First-principles data

vacancy-ordered double perovskite Cs₂TeCl₆ in Fm-3m / WC / computed Eg (direct) 2.817 eV
Ga₂SSe₂ in Imm2, +2% biaxial strain in the (001) plane, other dimensions held / r2SCAN+D3(BJ) / computed Eg (direct) 1.788 eV
YScInN3 in Imm2, -0.5% biaxial strain in the (001) plane / HSE / computed Eg (direct) 2.696 eV
wakefieldite (YVO₄), +0.5% uniaxial strain along [001] / r²SCAN / computed Eg (direct) 3.284 eV; vs experiment: unstrained YVO4 (I41/amd): optical gap = 4.0 eV (absorption edge, approximate)
Mg5SSe4 in I4/mmm, +0.75% biaxial strain in the (001) plane / BLYP / computed Eg (direct) 2.034 eV
AuCuSc₂Te₄ in I-42m / HSE / computed Eg (direct) 1.681 eV / direction-averaged hole mass mh (harmonic mean) 0.962 m_e
Sr₂LaNbO₆ in R-3, on the lattice of Ba2LaNbO6 / B3LYP+SOC / computed Eg (direct) 5.185 eV
Ba₄SrAu₂S₇O in Cm, +3% biaxial strain in the (100) plane / HSE / computed Eg (direct) 1.137 eV
RbCs₂NbO₄ in I-42m / LDA / computed Eg (direct) 3.123 eV
InAl₂B₂As₅ in R3m / PBE0-1/3 / computed Eg (direct) 1.438 eV
InAl₂NP₂ in Imm2, at 8 GPa / HSE / computed Eg (direct) 2.058 eV
AgTlTe in Pnma / mTASK / computed Eg (direct) 1.444 eV